r2SCAN meta-GGA predicts that Au6InGe (Cmmm) has a volume per atom of 18.5 Å^3/atom. MACE-MPA-0 (machine-learned potential) gives RhSn2 (Fm-3m) a Debye characteristic temperature from elastic data of 207.0 K.